DFT results

When an ordered monolayer of the aminosilane C15H35NSi (O-H* + R-SiMe2(NMe2) → O-SiMe2R* + HNMe2, R = undecyl) on α-quartz SiO2(0001) with 9.7 geminal silanols per nm² (3.25 molecules per nm², 2 per cell) is calculated with rev-vdW-DF2 (remark: not checked against measurements), the reaction energy per molecule (from the uncoated surface and the gas, negative if favourable) is -0.82 eV and the reaction energy per area (from the uncoated surface and the gas, negative if favourable) is -2.7 eV/nm².

When an ordered monolayer of the alkyne C6H10 (R-C≡CH → RCC* + ½ H2, R = butyl) on bare Co(0001) (3.81 molecules per nm², 1 per cell) is calculated with r2SCAN+rVV10 on rev-vdW-DF2 geometries (remark: not checked against measurements), the reaction energy per molecule (from the uncoated surface and the gas, negative if favourable) is -2.25 eV and the work function of the uncoated surface is 5.12 eV.

We ran rev-vdW-DF2 on an ordered monolayer of the alkyne C8H6 (R-C≡CH → RCC* + ½ H2, R = phenyl) on bare Ru(0001) surface (molecular coverage 4.54 nm⁻², 2 per periodic cell) (remark: not checked against measurements) and found that its reaction energy per molecule (from the uncoated surface and the gas, negative if favourable) is -2.76 eV, its reaction energy per area (from the uncoated surface and the gas, negative if favourable) is -12.5 eV/nm² and its work function of the uncoated surface is 5.33 eV.

When an ordered monolayer of the phosphonic acid C6H6F9O3P (R-PO(OH)2 → RPO3H* + H*, R = 1H,1H,2H,2H-perfluorohexyl, H* on a surface anion) on bare α-Al2O3(0001) (3.41 molecules per nm², 2 per cell) is calculated with BEEF-vdW on rev-vdW-DF2 geometries (remark: not checked against measurements; protons moved, so the layer isn't quite the equation's product; includes a rearrangement of the surface), the reaction energy per molecule (from the uncoated surface and the gas, negative if favourable) is -3.78 eV.

We ran r2SCAN+rVV10 on rev-vdW-DF2 geometries on an ordered monolayer of the alkyne C6H10 (R-C≡CH → RCC* + ½ H2, R = butyl) on bare Mo(110) (3.58 molecules per nm², 1 per cell) (remark: not checked against measurements) and found that its reaction energy per molecule (from the uncoated surface and the gas, negative if favourable) is -4.01 eV and its work function of the uncoated surface is 4.76 eV.

We ran BEEF-vdW on rev-vdW-DF2 geometries on an ordered monolayer of the phosphonic acid C12H24F3O3P (R-PO(OH)2 → RPO3H* + ½ H2, R = 12,12,12-trifluorododecyl) on bare Cu(111) (3.64 molecules per nm², 1 per cell) (remark: not checked against measurements) and found that its reaction energy per molecule (from the uncoated surface and the gas, negative if favourable) is -1.54 eV and its work function of the uncoated surface is 4.99 eV.

We ran r2SCAN+rVV10 on rev-vdW-DF2 geometries on an ordered monolayer of the alkyne C14H26 (Si-H* + R-C≡CH → Si-CH=CHR*, R = dodecyl) on H-terminated Si(100)-(2×1) (one H per dimer atom) (molecular coverage 3.38 nm⁻², 2 per periodic cell) (remark: not checked against measurements) and found that its reaction energy per molecule (from the uncoated surface and the gas, negative if favourable) is -3.06 eV.

We ran r2SCAN+rVV10 on rev-vdW-DF2 geometries on an ordered monolayer of the thiol C4H10S (R-SH → RS* + H*, R = butyl, H* on a surface anion) on clean monoclinic HfO2(-111) (molecular coverage 2.29 nm⁻², 1 per periodic cell) (remark: not checked against measurements) and found that its reaction energy per molecule (from the uncoated surface and the gas, negative if favourable) is -2.06 eV.

We ran optB88-vdW on rev-vdW-DF2 geometries on an ordered monolayer of the thiol C7H8S (R-SH → RS* + ½ H2, R = benzyl) on bare W(110) (4.04 molecules per nm², 2 per cell) (remark: not checked against measurements) and found that its reaction energy per molecule (from the uncoated surface and the gas, negative if favourable) is -2.89 eV.

We ran optB88-vdW on rev-vdW-DF2 geometries on an ordered monolayer of the thiol C8H18S (R-SH → RS* + H*, R = octyl, H* on a surface anion) on clean TiO2 anatase (101) (molecular coverage 3.45 nm⁻², 2 per periodic cell) (remark: not checked against measurements; protons moved, so the layer isn't quite the equation's product) and found that its reaction energy per molecule (from the uncoated surface and the gas, negative if favourable) is -1.69 eV.

When an ordered monolayer of the alkyne C10H18 (R-C≡CH → RCC* + ½ H2, R = octyl) on bare TiN(100) (4.48 molecules per nm², 2 per cell) is calculated with BEEF-vdW on rev-vdW-DF2 geometries (remark: not checked against measurements), the reaction energy per molecule (from the uncoated surface and the gas, negative if favourable) is -0.80 eV and the work function of the uncoated surface is 3.14 eV.

When an ordered monolayer of the amine C18H39N (R-NH2 → RNH2*, R = octadecyl) on unmodified Cu2O (111) surface (molecular coverage 4.84 nm⁻², 3 per periodic cell) is calculated with BEEF-vdW on rev-vdW-DF2 geometries (remark: not checked against measurements; a non-stoichiometric surface may be more stable; not every molecule is bonded to the surface; includes a rearrangement of the surface), the reaction energy per molecule (from the uncoated surface and the gas, negative if favourable) is -2.16 eV.

When an ordered monolayer of the thiol C10H5F17S (R-SH → RS* + H*, R = 1H,1H,2H,2H-perfluorodecyl, H* on a surface anion) on clean monoclinic WO3(001) (molecular coverage 1.84 nm⁻², 1 per periodic cell) is calculated with r2SCAN+rVV10 on rev-vdW-DF2 geometries (remark: not checked against measurements; protons moved, so the layer isn't quite the equation's product), the reaction energy per molecule (from the uncoated surface and the gas, negative if favourable) is -1.86 eV.

We ran BEEF-vdW on rev-vdW-DF2 geometries on an ordered monolayer of the thiol C12H26S (R-SH → RS* + ½ H2, R = dodecyl) on bare Ag(111) surface (molecular coverage 4.63 nm⁻², 1 per periodic cell) (remark: not checked against measurements; without the metal adatoms that real thiolates bind) and found that its reaction energy per molecule (from the uncoated surface and the gas, negative if favourable) is -1.07 eV.

When an ordered monolayer of the thiol C11H24S (R-SH → RS* + ½ H2, R = undecyl) on bare Au(111) (5.49 molecules per nm², 2 per cell) is calculated with r2SCAN+rVV10 on rev-vdW-DF2 geometries (remark: not checked against measurements; without the metal adatoms that real thiolates bind; without the herringbone reconstruction), the reaction energy per molecule (from the uncoated surface and the gas, negative if favourable) is -1.37 eV.

We ran rev-vdW-DF2 on an ordered monolayer of the silanetriol C8H20O3Si (O-H* + R-Si(OH)3 → O-Si(OH)2R* + H2O, R = octyl) on 4H-SiC(0001), with one OH on each top Si atom (4.88 molecules per nm², 2 per cell) (remark: not checked against measurements; on the hexagonally stacked one of this polytype's two terraces; the silanes aren't cross-linked) and found that its reaction energy per molecule (from the uncoated surface and the gas, negative if favourable) is -0.43 eV and its reaction energy per area (from the uncoated surface and the gas, negative if favourable) is -2.1 eV/nm².